Computed values

a shorted capacitor of tetragonal (P4mm) PbZr0.5Ti0.5O3 (001) between V(001) electrodes, 16 cation planes thick, ending in (Zr,Ti)O2 below and PbO above, ordered alloy, bcc V strained to fit the film, single domain, polarized away from the top interface, at the interface that the polarization points toward | r2SCAN+rVV10 (remark: not checked against measurements; the electrode is strained by up to 5.3%; an interface reacted) | surface density of contacts between the film's Zr and the electrode's V 15.7 per nm² | minimum Zr(film)–V(electrode) interatomic distance d_min 2.79 Å | average Zr–V contact length (Zr in the film, V in the electrode) 2.89 Å